DFT (PBEsol) predicts that the band of the Si-O stretch of O bonded to Hf and Si (mixed with the Hf-O stretch of O bonded to Hf and Si; motion of the slab's own bonds; one mode per cell) at the reacting site before the step O-Hf(C5H5)(NMe2)2* → O-HfH(C5H5)(NMe2)* + MeN=CH2 (earlier: HfCp(NMe2)3 binds at O-H and loses NMe2 as HNMe2) on hydroxylated (101) face of α-cristobalite SiO2 with 4.9 OH nm⁻² present as single silanols (cell area 1.6 nm²) (remark: such values missed their lab check in r2SCAN+rVV10) has a harmonic normal-mode frequency of 1017 cm^-1.